DFT results

With r²SCAN, we obtain for the Li$_{3}$YCo$_{2}$Zr$_{2}$N$_{6}$(010) surface (space group Cm) an E$_{surf}$ of 1.6 J m⁻².
Calculations on the (100) surface of AlWO4 (space group C2/m) with r²SCAN yield an E$_{surf}$ of 1.7 J m⁻².
With r²SCAN, we obtain for the V$_{3}$PdAu$_{2}$(310) surface (space group Pmmn) an E$_{surf}$ of 1.4 J m⁻².
Calculations on the Cs$_{10}$CrAs$_{14}$O$_{4}$I$_{2}$(001) surface (space group P1) (spin-paired calculation) with r2SCAN+rVV10 yield an E$_{surf}$ of 0.2 J m⁻².
With GGA-PBEsol, we obtain for the KSr$_{2}$RuNb$_{2}$O$_{9}$(010) surface (space group P2/m) an E$_{surf}$ of 1.1 J m⁻².
With r²SCAN, we obtain for the Mg$_{2}$NbN$_{3}$(11-23) surface (space group R3c) an E$_{surf}$ of 1.5 J m⁻².
With r²SCAN, we obtain for the (20-1) surface of LuYVMnC3 (space group Cm) an E$_{surf}$ of 2.1 J m⁻².
Calculations on the Rb₂Pt₃TiI₆Cl₆ (112) surface (space group P1̄, #2) with r²SCAN (remark: perhaps lowered by a distortion) yield an E$_{surf}$ of 0.1 J m⁻².
With r²SCAN, we obtain for the GeSiH$_{2}$(211) surface (space group P2$_{1}$3) (remark: may be polar) an E$_{surf}$ of 0.7 J m⁻².
Calculations on the (100) surface of Ca4Lu2Mn3Al9 (space group C2) with r²SCAN yield an E$_{surf}$ of 1.2 J m⁻².
With r²SCAN, we obtain for the LaMoN$_{3}$(100) surface (space group P4mm) an E$_{surf}$ of 1.1 J m⁻².
Calculations on the K$_{2}$TlBi$_{2}$F$_{10}$(111) surface (space group P4/m) with r²SCAN (remark: perhaps lowered by a distortion) yield an E$_{surf}$ of 0.3 J m⁻².
With r²SCAN, we obtain for the V$_{12}$Cu$_{3}$Ga$_{4}$AlN$_{4}$(11-20) surface (space group R3) an E$_{surf}$ of 2.5 J m⁻².
Calculations on the Pd$_{9}$Pb(100) surface (space group P4/mmm) with r²SCAN yield an E$_{surf}$ of 1.5 J m⁻².
With r²SCAN, we obtain for the Ba$_{2}$Fe$_{3}$RuGe$_{4}$(11-1) surface (space group C2) an E$_{surf}$ of 0.8 J m⁻².
Calculations on the TlCd$_{5}$O(OH)$_{6}$F$_{5}$(101) surface (space group Pm) with r2SCAN+rVV10 yield an E$_{surf}$ of 0.8 J m⁻².
Calculations on the MnFeAs(11-21) surface (space group P-62m) with r²SCAN yield an E$_{surf}$ of 0.9 J m⁻².
Calculations on the AgCuFe$_{2}$Te$_{4}$(112) surface (space group I-4) with r2SCAN+rVV10 (remark: may be polar) yield an E$_{surf}$ of 0.4 J m⁻².
With r²SCAN, we obtain for the (311) surface plane of trüstedtite (trinickel tetraselenide) an E$_{surf}$ of 0.7 J m⁻².
Calculations on the MnFeB(20-1) surface (space group C2/m) with r²SCAN yield an E$_{surf}$ of 2.4 J m⁻².
With r²SCAN, we obtain for the Cs$_{14}$(Te$_{3}$)(PO$_{4}$)$_{4}$(011) surface (space group P1) an E$_{surf}$ of 0.2 J m⁻².
Calculations on the (001) surface of AgHg6InSi4O4F24 (space group C2) with r²SCAN yield an E$_{surf}$ of 0.3 J m⁻².
With r²SCAN, we obtain for the Fe$_{7}$Al(11-1) surface (space group C2/m) an E$_{surf}$ of 2.5 J m⁻².
With r2SCAN+rVV10, we obtain for the Hg$_{3}$P$_{2}$I$_{2}$(01-12) surface (space group R-3m) an E$_{surf}$ of 0.3 J m⁻².
With r2SCAN+D4, we obtain for the (11-20) surface of TeS (space group P3121) an E$_{surf}$ of 0.2 J m⁻².
With r2SCAN+U, we obtain for the (301) surface of MnO (space group P42/mnm) an E$_{surf}$ of 1.0 J m⁻².
Calculations on the (001) surface of Na3AgCd2Bi2O (space group Immm) with r²SCAN yield an E$_{surf}$ of 0.4 J m⁻².
With r2SCAN+rVV10, we obtain for the (01-13) surface of ScZnPS (space group P3m1) an E$_{surf}$ of 0.8 J m⁻².
Calculations on the NbWFe$_{4}$(11-22) surface (space group P6$_{3}$mc) with GGA-PBEsol yield an E$_{surf}$ of 3.4 J m⁻².
Calculations on the (011) surface of Li3BaCuTe3 (space group Pmm2) with r2SCAN+rVV10 yield an E$_{surf}$ of 0.5 J m⁻².
With r²SCAN, we obtain for the NbMn$_{2}$(10-11) surface (space group P6$_{3}$/mmc) an E$_{surf}$ of 2.4 J m⁻².
With r2SCAN+rVV10, we obtain for the AgMn$_{2}$AlTe$_{4}$(110) surface (space group I-4) (remark: may be polar) an E$_{surf}$ of 0.5 J m⁻².